Calculated properties

| crystal | case | method | remark | electron affinity [eV] |
|---|---|---|---|---|
| PbFI | sheet, +0.75% biaxial strain in its plane | vdW-DF-cx | - | 4.30 |
| GeSb2Te4 | sheet | DFT-r2SCAN | doubtful | 4.17 |
| MnBiSbTe4 | sheet | HSEsol | - | 4.05 |
| WTe2 | sheet, +3% uniaxial strain along a shortest lattice vector | SCAN | - | 3.82 |
| HfPtS2Te2 | sheet, +3% uniaxial strain in its plane, at right angles to a shortest lattice vector, other dimensions held | DFT-PBEsol | doubtful | 3.87 |
| titanium trifluoride | sheet, both in-plane lattice constants changed by -2% | HSEsol | doubtful: this k-mesh is coarse for a metal | 3.89 |
| InSbTe3 | sheet | DFT-PBEsol | doubtful | 4.59 |
| W3S4Se2 | sheet, both in-plane lattice constants changed by +1.2% | DFT-PBEsol | doubtful | 3.62 |
| TiSnF8 | sheet, both in-plane lattice constants changed by -1% | HSEsol | - | 6.44 |
| WSSe | sheet | WC | doubtful | 3.30 |
| SnPt2Se6 | sheet | DFT-PBEsol | - | 4.45 |
| ordered Hf0.75Ti0.25S0.25Se1.75 | sheet | DFT-PBE | - | 5.33 |
| CdO | sheet, on the lattice of SnO | DFT-HSE06 | - | 4.48 |
| indium monosulfide | sheet | DFT-PBE | - | 4.65 |
| GeTaVS6 | sheet, in-plane uniaxial ε = +1.5%, ⊥ shortest lattice translation | DFT-PBE | - | 5.49 |
| ordered W0.5Mo0.5O3 | sheet | vdW-DF-cx | doubtful | 8.03 |
| Ga4TeSeS2 | sheet, +2% biaxial strain in its plane | DFT-r2SCAN | doubtful | 4.30 |
| SnCdO2 | sheet | PW91 | doubtful | 2.09 |
| HAlO2 | sheet, in-plane uniaxial ε = -1.2%, ⊥ shortest lattice translation | HSEsol | doubtful: the run may have ended in a false, metastable or unconverged electronic or spin state | 1.17 |
| ordered Sn0.75Ge0.25S2 | sheet | DFT-PBEsol | - | 5.46 |
| ordered Hf0.5Zr0.5S2 | sheet, lattice parameters set to HfTiS4 values | optB86b-vdW | - | 5.52 |
| MoWS4 | sheet | DFT-PBEsol | - | 4.01 |
| Sb2Ge3O9 | sheet, ε_yy = +1.5%, other strain components zero, y in-plane and ⊥ shortest lattice vector | DFT (LDA) | - | 2.57 |
| BiSb3Se6 | sheet | LAK | - | 4.69 |
| Sb2Se2Te | sheet | rSCAN | doubtful | 4.84 |
| BiSbS3 | sheet | HSE06@PBE | - | 4.92 |
| ordered Sn0.5Ge0.5Sb2Te4 | sheet | HSE06@PBE | doubtful | 4.78 |
| Bi2SbAsSe3Te3 | sheet, both in-plane lattice constants changed by +1% | DFT-PBE | doubtful | 4.84 |
| ordered InSe0.5S0.5 | sheet | DFT-r2SCAN | doubtful | 4.25 |
| YCl3 | sheet | DFT-PBEsol | - | 3.30 |
| NbSeI2 | sheet, both in-plane lattice constants changed by +2.4% | DFT-PBEsol | - | 4.43 |
| ordered Hf0.5Zr0.5Se0.75S1.25 | sheet, both in-plane lattice constants changed by +3% | DFT-PBE | - | 5.12 |